With SevenNet-0 (machine-learned potential), we obtain for ordered CrTi2Ta0.5Nb0.5N4 (C2/m, monoclinic) a compression modulus of 243 GPa. With PET-MAD-S 1.6 (machine-learned potential), we obtain for a neutral Al vacancy defect in Hf3AlC2 MAX phase (36-atom host supercell, chemical potentials taken from the elemental phases) a defect formation enthalpy ΔHf of 2.77 eV. With DFT (LDA), we obtain for Fe9AlGa2 (P-3m1, trigonal) a computed E_gap of 0.00 eV. Calculations on B2 CoGa with rev-vdW-DF2 yield a DOS within ~0.4 eV of EF of 0.624 states/eV per atom. With DFT-PBEsol, we obtain for a neutral Zr vacancy defect (site 3 of 6) in Zr2CN (P3m1, trigonal) (calculated in a cell of 36 atoms) a DOS within ~0.4 eV of EF of 0.229 states/eV per atom. Calculations on Mn substituting for Cu (site 2 of 4) in Cu3In2GaSe6 (C2) (1 in 6) with rMS-RPBEl (remark: doubtful: the moment doesn't fit the electron count, so bands are partly filled on this k-mesh) yield a total spin magnetic moment of the cell of 4.637 Bohr magnetons and a largest on-site spin moment of 4.278 Bohr magnetons. Calculations on Y4IrSi7 (Cmmm, orthorhombic) (near configuration) with OFR2 (remark: doubtful: it includes the strain energy of another functional's geometry) yield an E_int of the pair (< 0 for attraction) of 2.889 eV. Calculations on an Ir8Co(110) slab (I4/mmm, tetragonal) (film 11.4 angstroms in thickness) with hybrid DFT (HSE06) yield a computed E_gap of 0.00 eV. Calculations on Cr on the Ge site in CuAl2-type FeGe2 (1 out of 16) with DFT-PBEsol yield a DOS within ~0.4 eV of EF of 0.600 states/eV per atom, a degree of spin polarisation around EF of -12.08 % and a largest on-site spin moment of 2.354 Bohr magnetons. Calculations on the (100) surface of CaRu2CP (Cmcm) (7.5 Å film) with DFT-PBEsol yield a DOS within ~0.2 eV of EF of 0.539 states/eV per atom. Calculations on TaMo2CrN2 (P4mm, tetragonal) with DFT-PBEsol yield a DOS within ~0.4 eV of EF of 0.477 states/eV per atom, a degree of spin polarisation around EF of 21.48 % and a largest on-site spin moment of 1.803 Bohr magnetons. With optB86b-vdW, we obtain for a neutral Ta-on-vanadium antisite in TaNb2VN4 (P-6m2, hexagonal) (calculated in a cell of 32 atoms) a DOS within ~0.4 eV of EF of 0.161 states/eV per atom. Calculations on a neutral Na vacancy defect in ordered Cs1.5Na1.5As (R-3m, rhombohedral) (calculated in a cell of 32 atoms) with HSE12s (remark: doubtful) yield a computed widest band gap in the vicinity of the Fermi level of 0.269 eV and a computed gap between the highest occupied and lowest unoccupied levels of 0.269 eV. With r2SCAN+rVV10, we obtain for a sheet of WMoS2Se2 (Pmc21) (2 layers) (remark: doubtful) a CBM effective mass of 0.64 m_0. Calculations on a MoCr(110) slab (Pm-3m, cubic) (film 12.7 angstroms in thickness) with hybrid DFT (HSE06) yield a computed E_gap of 0.00 eV. Calculations on an YAgS2(100) slab (P2/m, monoclinic) (film 6.5 angstroms in thickness) with r2SCAN+SOC yield an electron affinity (EA) of 2.75 eV.